Within hybrid DFT (HSE06), a K_Ga center in hexagonal GaN (charge -1, spin 1/2, about Cs symmetry, nucleus: Ga with 4 N at 1.93 to 1.95 Å, 4.59 Å from the atom with the most spin, mean of 2 alike) is found to have a quadrupole coupling eQVzz/h of ⁶⁹Ga of -3.69 MHz, a field-gradient asymmetry η of 0.39, a net spin on the atom (in its Voronoi cell) of 0.004 electrons, a net p spin on the atom (in its PAW sphere) of 0.004 electrons and a net d spin on the atom (in its PAW sphere) of 0.001 electrons.